Simulation summary

RPBE//r2SCAN+rVV10 gives the reaction SiH2* → SiH* + H* (further dissociation; following SiH4 → SiH3* + H* and then SiH3* → SiH2* + H*; the grafted Si is bonded to three Ru of the surface) on clean Ru(0001) (slab model with a 1.01 nm² lateral cell) (remark: not checked against measurements; a ligand had already left the adsorbed group, unlike in the equation; the starting fragment isn't quite the equation's) a reaction energy of 0.29 eV and a reaction energy (to the product, at the best site found) of 0.10 eV.